Simulation summary

reaction Al(dmap)(CH3)2* → Al(dmap)(CH3)* + CH3* on Cu(111), dmap: 1-dimethylamino-2-propoxide | r2SCAN+rVV10//rev-vdW-DF2 (remark: the same calculation in rev-vdW-DF2 missed its lab check) | activation energy from the adsorbed reactant: 0.37 eV | transition-state energy relative to the gas-phase reactant: -0.88 eV
surface reaction Sc(cyclo[C(CH$_{2}$)CHCHCHCH])(ads) → Sc(ads) + cyclo[C(CH$_{2}$)CHCHCHCH](ads) on Al$_{3}$Sc(111) (Al/Sc termination) | RPBE//rev-vdW-DF2 (remark: a much lower path may exist; DFT didn't follow the whole path) | activation energy from the adsorbed reactant: 2.21 eV
reaction CH3* → CH2* + H* on Al/Ni-terminated NiAl(110) precovered with 5.3 CH3 per nm², 0.94 nm² cell | optB88-vdW//rev-vdW-DF2 (remark: the same calculation in rev-vdW-DF2 missed its lab check on clean surfaces' barriers) | activation energy from the adsorbed reactant: 0.95 eV | reverse barrier height, E$_{b}$,rev, from products at infinite separation on the surface: 0.70 eV | change in transition-state energy from the clean surface, with both energies relative to the gas: -0.08 eV
MoOF(ads) → MoO(ads) + F(ads) on the Mo(110) surface | optB88-vdW//rev-vdW-DF2 (remark: the same calculation in rev-vdW-DF2 missed its lab check) | activation energy from the adsorbed reactant: 0.76 eV
the reaction TaI* → Ta* + I* on Al-terminated Al3Ta(110) | RPBE//rev-vdW-DF2 | activation energy from the adsorbed reactant: 0.81 eV
reaction Mo(N(CH3)2)N* → MoN* + N(CH3)2* on Mo/N-terminated β-Mo2N(001) | rev-vdW-DF2 (remark: this method missed its lab check) | activation energy from the adsorbed reactant: 1.20 eV
CH$_{2}$CCCH$_{2}$CHC(ads) → CH$_{2}$CCCHCHC(ads) + H(ads) on the Ir(211) surface | RPBE//rev-vdW-DF2 | activation energy from the adsorbed reactant: 1.18 eV
CH$_{3}$CH(CH$_{3}$)O* → CH$_{3}$CHCH$_{3}$* + O* on the Al-terminated Al$_{3}$Ti(110) surface | RPBE//rev-vdW-DF2 (remark: the barrier may be too low, as DFT didn't follow the whole path) | activation energy from the adsorbed reactant: 0.93 eV